DFT results

1. Ge3 Pd2 Si3 Sr2 (C2): TPSS (remark: doubtful: it includes the strain energy of another functional's geometry) formation energy referenced to the I4mm phases of SrPdSi$_3$ and SrPdGe$_3$ 7.193 meV atom⁻¹